Computed values

## YGa₂B₂N₅ (space group #160)
PET-MAD-S 1.6 (machine-learned potential) results
energy of formation: -0.51 eV/atom

## Pb₃GeSe₄ (space group #166)
r2SCAN+rVV10 results
energy of formation: -0.38 eV/atom

## In₂Zn₅S₈ (space group #119)
hybrid DFT (HSE06) results
energy of formation: -0.83 eV/atom

## GaIr₇ (space group #225)
hybrid DFT (HSE06) results
energy of formation: -0.12 eV/atom

## Cu₂SrGeS₄ (space group #154)
hybrid DFT (HSE06) results
remark: doubtful: it includes the strain energy of another functional's geometry
energy of formation: -0.93 eV/atom

## Ga₄InN₂As₃ (space group #160)
vdW-DF3-opt2 results
remark: doubtful: it includes the strain energy of another functional's geometry
energy of formation: -0.04 eV/atom

## MoAl₆O₁₂ (space group #148)
r2SCAN+D3(BJ) results
energy of formation: -2.94 eV/atom

## CoRbO₆Br (space group #149)
DFT (r2SCAN) results
energy of formation: -0.51 eV/atom

## C₇H₈N₄S (space group #4)
HSE06+D3(BJ) results
energy of formation: -0.05 eV/atom

## Ti2Nb2Ge3 (space group R-3m)
DFT (PBEsol) results
energy of formation: -0.28 eV/atom

## Au₂Ti₂C (space group #166)
MS2 results
energy of formation: -0.56 eV/atom

## Ta2MoO6 (space group P-31m)
revTPSS results
remark: doubtful: it includes the strain energy of another functional's geometry
energy of formation: -2.21 eV/atom